Calculated properties

Compound	Space group	System	Theory	Remark	Highest power factor over relaxation time (300 K) [×10¹⁰ W/(m K² s)]	Highest power factor over relaxation time (600 K) [×10¹⁰ W/(m K² s)]	Highest power factor over relaxation time (900 K) [×10¹⁰ W/(m K² s)]
triclinic MgBi₄O₈	P1̄	hole transport	r2SCAN+SOC	The undoped crystal's own electrons and holes change the coefficient by 10 μV/K or more up to 10¹⁹ per cm³ at 900 K, and the second set's often at heavier doping and lower temperature too. Those values hang on the gap, and on giving electrons and holes the same relaxation time. r2SCAN usually makes a gap too narrow. HSE06 gives these bands a gap of 1.68 eV	14	25	32
Hf2TeS6	C2/m	electrons	r2SCAN+SOC	-	8.1	18	34